| crystal | system | method | remark | result |
|---|---|---|---|---|
| HBr/TiO2(110) (rutile, 5.2 molecules nm⁻² adsorbed on the clean surface) | A = 1.15 nm² per surface cell | rev-vdW-DF2//r2SCAN+rVV10 | sensitive to the slab's thickness | shift of the vacuum level from the unmodified surface, relative to the potential deep in the slab 0.10 eV |
| Cu interstitial in amorphous SiBCN with an H content of 8% | charge -1, Fermi level at the gap centre, ⟨lowest-energy site⟩ averaged over the simulation cells | r2SCAN+rVV10 on r2SCAN geometries | not checked against measurements; the glass is a bond-switching model; the guest binds to a flaw of the glass in some cells; the glass settled further in some cells | heat of solution relative to bulk Cu 0.02 eV; formation energy with μ_Cu set to the energy of an isolated Cu atom -4.12 eV |
| 2H-WSe2 | C_W defect | r2SCAN+rVV10 with HSE06 band edges | such peaks were too low in GaN | emission maximum assuming radiative electron capture by a center of charge 0 0.74 eV |
| amorphous SiO2 with 4.1 OH per nm² | reaction O-H* + AlMe3 → O-AlMe2* + CH4 (AlMe3 = trimethylaluminium) at a full inhibitor layer of (dimethylamino)trimethylsilane (bound by SiMe3(NMe2) + H* → SiC3H9* + C2H7N; 2.8 per nm²), less one molecule per cell,, 1.45 nm² cell | ωB97M-V//r2SCAN+rVV10 | not checked against measurements; one patch of a glass that a learned potential made; the slab has a lower form | energy of the transition state with respect to the separated reactants -0.26 eV; ETS − EIS, with the adsorbed state as initial state (IS) 0.71 eV; shift of the transition-state energy by the inhibitor, inhibited less uninhibited surface, each at its best site 0.46 eV; final-state energy with products adsorbed, relative to reactants at infinite separation -2.66 eV; E(separated products) − E(separated reactants) -2.45 eV |
| pristine TiN(100) | C atom (in C3H7Cl2Si; bonded to 2 H and 2 C) of reacted Si(nPr)Cl3 (split into C3H7Cl2Si (on Ti) and Cl (on Ti)), coverage = 0.86/nm2 | RPBE ΔSCF on r2SCAN+rVV10 geometries | its lab check passed, but had no case like this; other products may be lower; the hole is probably overscreened in this small cell; a charge-transfer final state, so the main line may lie higher | C 1s binding energy (referenced to the Fermi level, calibrated to one measured line) 285.73 eV |
| Na interstitial in a-WO3 | defect charge +1, ensemble average over cells | RPA on r2SCAN's orbitals | not checked against measurements; a learned potential made the glass; from 1 of 2 cells | shift relative to r2SCAN in the migration barrier over 10 Å from the lowest site -0.03 eV |
| Ruddlesden-Popper Sr4Zr3O10 | stress-free | LDA | not checked against measurements; the Ruddlesden-Popper cell can't hold tilts that may lower it | energy relative to 3 perovskite SrZrO3 + 1 rock-salt SrO 134.5 meV per formula unit |
| gaseous InMe3(CO) | name: carbonyltrimethylindium | ωB97X-D3(BJ) | - | zero point energy (ZPE) 3.066 eV |
| free pair of neutral zinc and niobium atoms | lowest unrestricted SCF solution located | scalar-relativistic MP2 | unlike r2SCAN's | twice the total spin projection (2S_z) at 1.4 Å 3 |
| the reaction Cu(hfac)(cod)* + O* → Cu(CF3C(O)CC(CF3)O)(cod)* + OH* on Cu(111) | cod: 1,5-cyclooctadiene, hfac: hexafluoroacetylacetonate | r2SCAN+rVV10//rev-vdW-DF2 | the same calculation in rev-vdW-DF2 missed its lab check; the barrier may be too low, as DFT didn't follow the whole path | activation energy relative to the separately adsorbed reactants 0.33 eV |
| single Sb adatom on free-standing monolayer h-BN with an H-terminated six-atom ring vacancy (6 rim atoms, one H each) | - | r2SCAN+rVV10 | this method missed its lab check; a lower state that displaces an atom of the sheet isn't counted | E_sheet + E_free atom − E_sheet+atom at the most stable site 0.20 eV; most favourable site energy per Sb atom relative to bulk Sb 2.59 eV; energy at the global minimum site vs. adatom on the pristine sheet -0.04 eV |
| gas-phase dissociation SiCl3(Me-amd)⁺ → SiCl2(Me-amd) + Cl⁺ | Me-amd: N,N'-dimethylacetamidinato | ωB97M-V//ωB97X-D3(BJ) | not checked against measurements | ΔE of dissociation at 0 K 9.21 eV |